DFT results

Compound, Symmetry, Case, Theory, Result
tetragonal Rb2CdF2Br2, I4/mmm, -, DFT-HSE06, computed lowest direct bandgap 4.674 eV; polycrystalline shear modulus in the Voigt-Reuss-Hill approximation 10.19 GPa; polycrystalline Young's modulus (Hill) 26.00 GPa; C11 45.00 GPa; C12 25.40 GPa; C13 6.39 GPa
α-carbon monoxide, -, at a pressure of 1.5 GPa, RS-DDH, computed lowest direct bandgap 11.06 eV
monoclinic W2SeS2Te, Cm, -, HSE12s, computed lowest direct bandgap 0.881 eV
orthorhombic BaMgC4, Cmmm, -, HSE12, computed lowest direct bandgap 3.777 eV
rhombohedral Cd4Hg3S6Se, R3m, -, HISS+SOC, computed lowest direct bandgap 0.915 eV; harmonic mean of the directional hole effective masses 0.297 m0
cubic LiBeZrAu, F-43m, -, WC+SOC, computed lowest direct bandgap 0.765 eV
orthorhombic Pb2CdSSe2, Imm2, -, vdW-DF3-opt2, computed lowest direct bandgap 1.030 eV
GaBiSe, P21/m, -, r²SCAN+rVV10, computed lowest direct bandgap 0.685 eV
orthorhombic YInO3 (yttrium indium oxide), Pnma, ε_biax = +1.6% in the (010) plane, DD-r²SCANH, computed lowest direct bandgap 5.205 eV
GeSi7, P-4m2, -, DFT-r2SCAN, computed lowest direct bandgap 0.868 eV
rhombohedral HfSnPtSe6, R3, at a pressure of 3 GPa, HSE12s, computed lowest direct bandgap 1.611 eV
Fe2Al3Ga, C2, -1% biaxial strain in the (001) plane, DFT-HSE06, computed lowest direct bandgap 1.163 eV; total energy per atom referenced to zero strain 2.738 meV/atom; direction-averaged in-plane stress σip (positive for tension) -3.615 GPa